DFT results

orthorhombic EuPdPt (space group No. 74); r²SCAN; real part of the dielectric constant at a wavelength of 633 nm -0.56; Im(ε) at 633 nm 25
orthorhombic BaAuScSe$_{2}$S (space group No. 63); r²SCAN; m$_{h}$* along a 0.30 m_e; m*$_{h}$,∥c 1.1 m_e; hole eff. mass (b direction) 1.7 m_e
monoclinic Ca$_{2}$Ge$_{2}$Si (space group No. 12); r²SCAN; (ρλ)_max (worst transport axis) 74.4 ×10⁻¹⁶ Ω m²
tetragonal Zr$_{2}$PdPtCu$_{2}$In$_{2}$ (space group No. 115); r²SCAN; calculated band gap in the presence of spin-orbit coupling 0.00 eV
cubic CaLaMgAg (space group No. 216); r²SCAN; avg. Bader vol. (Ca) 16.3 Å³; avg. Bader vol. (La) 29.8 Å³; avg. Bader vol. (Mg) 29.7 Å³; avg. Bader vol. (Ag) 38.4 Å³
K3U2PuS6 (space group C2/m); HSE06; calculated minimum direct band gap 0.60 eV
orthorhombic LaNiZn$_{2}$ (space group No. 63); r²SCAN (remark: metallic, and in good metals electrons carry most of the heat); bulk-to-shear modulus ratio 2.63; compressional wave velocity 3.99 km s⁻¹; transverse elastic wave velocity v$_{t}$ 2.01 km s⁻¹; Debye velocity 2.25 km s⁻¹; Debye temperature (Θ$_{D}$) 254 K; minimum lattice thermal conductivity 0.64 W/(m·K)
hexagonal Zr$_{3}$Ti$_{3}$Sn$_{2}$Si (space group No. 189); r²SCAN; Ti–Si nearest-neighbor distance 2.56 Å; Zr–Si nearest-neighbor distance 2.83 Å; Ti–Sn nearest-neighbor distance 2.89 Å
rhombohedral SbAs$_{3}$ (space group No. 166); r²SCAN+rVV10; unscreened plasma frequency 2.22 eV; square root of the mean-square Fermi velocity 6.24 ×10⁵ m/s; ρ$_{0}$ × λ 66.0 ×10⁻¹⁶ Ω m²; minimum plasma frequency 2.20 eV; maximum plasma energy ħω_p 2.26 eV; resistivity × MFP along the best axis 61.2 ×10⁻¹⁶ Ω m²
hexagonal Zr$_{6}$RhGa$_{2}$ (space group No. 189); r²SCAN; unscreened plasma frequency 3.76 eV; square root of the mean-square Fermi velocity 3.11 ×10⁵ m/s; ρ$_{0}$ × λ 12.2 ×10⁻¹⁶ Ω m²; minimum plasma frequency 2.43 eV; maximum plasma energy ħω_p 5.53 eV; resistivity × MFP along the best axis 6.58 ×10⁻¹⁶ Ω m²
BaSn2P2 (space group P42mc); r²SCAN+rVV10; volume 29.7 Å^3/atom
monoclinic LaPuNBr$_{3}$ (space group No. 12); r²SCAN+rVV10; volume 27.6 Å^3/atom
monoclinic BaCuCrTe$_{3}$ (space group No. 11); r²SCAN+rVV10; band-gap shift per unit pressure 15.3 meV/GPa; calculated slope of E$_{g}$ versus the natural logarithm of volume -0.61 eV; calculated a$_{V}$ (lowest direct gap) -0.61 eV; relative change in magnetic moment per unit volumetric strain, (dM/M)/(dV/V) 0.46; B 39.7 GPa
tetragonal Ga₂MoZn (space group I4/mmm); r²SCAN; avg. Bader vol. (Mo) 16.6 Å³; avg. Bader vol. (Zn) 12.8 Å³; avg. Bader vol. (Ga) 14.4 Å³
Li3Mg2MoO6 (space group C2/m); r²SCAN+U; Mo–O nearest-neighbor distance 1.91 Å; Mg–O nearest-neighbor distance 2.06 Å; Li–O nearest-neighbor distance 2.10 Å
tetragonal Sc$_{4}$TaCo$_{5}$ (space group No. 123); r²SCAN; stiffness coefficient c$_{11}$ 225 GPa; stiffness coefficient c$_{12}$ 70.2 GPa; stiffness coefficient c$_{13}$ 65.4 GPa; stiffness coefficient c$_{33}$ 207 GPa; stiffness coefficient c$_{44}$ 67.1 GPa; stiffness coefficient c$_{66}$ 70.0 GPa
trigonal AgUNbO$_{6}$ (space group No. 163); r²SCAN; ab-plane effective electron mass 21 m_e; effective mass of electrons along the crystallographic c axis 41 m_e
C8H12ClNO6 (space group P-1); r²SCAN+rVV10 shifted to the HSE06 gap; n (λ = 589 nm, E at 39° to b) 1.57; 589 nm refractive index along an indicatrix axis inclined at 24° to a 1.79; refractive index at 589 nm at 19° to the c axis 1.84
tetragonal ZrTi$_{2}$Pt$_{4}$Sb$_{4}$ (space group No. 121), Sb-121 Mossbauer data; r²SCAN; average isomer shift relative to InSb 1.80 mm/s
orthorhombic CsRb$_{2}$MgCl$_{5}$ (space group No. 71); r²SCAN+rVV10 shifted to the HSE06 gap; direct absorption onset at α = 1 μm⁻¹ 6.29 eV; calculated absorption onset energy minus bandgap 0.20 eV; direct absorption onset at α = 10 μm⁻¹ 7.10 eV; direct absorption coefficient at 589 nm 0.00 per μm; η$_{max}$ of an ideal 0.5 μm thick solar cell (direct transitions only) 0.0 %
Ba2YbTaO6 (space group Fm-3m); r²SCAN shifted to the HSE06 gap; direct absorption onset at α = 10 μm⁻¹ 5.10 eV; direct absorption coefficient at 589 nm 0.00 per μm; η$_{max}$ of an ideal 0.5 μm thick solar cell (direct transitions only) 0.0 %
orthorhombic La$_{4}$PdN$_{2}$ (space group No. 63); r²SCAN; avg. Bader vol. (La) 23.8 Å³; avg. Bader vol. (Pd) 31.6 Å³; avg. Bader vol. (N) 16.8 Å³
hexagonal Hf$_{2}$VAl$_{3}$ (space group No. 194); r²SCAN; Bader partial charge averaged over Hf sites 0.95 e; Bader partial charge averaged over V sites -0.16 e; Bader partial charge averaged over Al sites -0.58 e
Ca5Cu2Au (space group I4/mcm); r²SCAN; shortest Cu–Cu distance 2.39 Å; Ca–Cu nearest-neighbor distance 3.07 Å; Ca–Au nearest-neighbor distance 3.23 Å